SiC (P63mc), C vacancy at the C core of the Frank partial of vacancy type, 4H polytype, Burgers vector 1/4[0001], line along ⟨11-20⟩, fault plane (0001), lowest core structure found, one defect per 12.3 Å of line by r2SCAN meta-GGA (remark: this method missed its lab check in Si; may include the metastable core's own relaxation) -> dislocation binding energy with the Fermi level at the middle of the band gap, positive if attractive, defect charge +2 in the bulk and 0 at the dislocation core 4.66 eV, dislocation binding energy of the defect with charge +2, positive if attractive 3.18 eV, dislocation binding energy of the defect with charge +1, positive if attractive 4.11 eV, dislocation binding energy of the defect with charge 0, positive if attractive 4.68 eV
GaAs (F-43m), Ni replacing Ga at a full screw dislocation, Burgers vector 1/2⟨110⟩, line along ⟨110⟩, core structure: glide set, reconstructed with a double period, one defect per 16.0 Å of line by HSE06 on r2SCAN geometries (remark: the same calculation in r2SCAN missed its lab check in Si) -> dislocation binding energy of the defect with charge -1, positive if attractive 0.51 eV, dislocation binding energy of the defect with charge 0, positive if attractive 0.60 eV
Si (Fd-3m), hafnium replacing silicon at the Shockley partial of 90° character, Burgers vector 1/6⟨112⟩, line along ⟨110⟩, glide plane (111), core structure: glide set, with the double-period reconstruction, one defect per 15.4 Å of line by r2SCAN meta-GGA (remark: this method missed its lab check) -> defect–dislocation binding energy at EF = EV + 0.07 eV, positive for attraction 1.18 eV, defect–dislocation binding energy at EF = EV + 0.59 eV, positive for attraction 1.23 eV
AlAs (F-43m), Al-site Mn in the core of the 90° Al-core Shockley partial, Burgers vector 1/6⟨112⟩, line along ⟨110⟩, glide plane (111), core structure: glide set, with the double-period reconstruction, one defect per 16.1 Å of line by HSE06 on r2SCAN geometries (remark: the same calculation in r2SCAN missed its lab check in Si; includes the potential of a charged line, which depends on the cell) -> dislocation binding energy with the Fermi level at the middle of the band gap, positive if attractive, defect charge -1 in the bulk and +1 at the dislocation core 0.82 eV, dislocation binding energy of the defect with charge +1, positive if attractive 2.54 eV, dislocation binding energy of the defect with charge -1, positive if attractive 0.10 eV